Calculated properties

Compound, Space group, System, Functional, Computed band gap [eV]
Ta2V3C2N3, P-6m2, -, PBEsol+SOC, 0.00
rhombohedral BeMg₂Zn₂Te₅, #160, "+2.4% uniaxial strain along [1-100], other dimensions held", DFT-HSE06, 2.50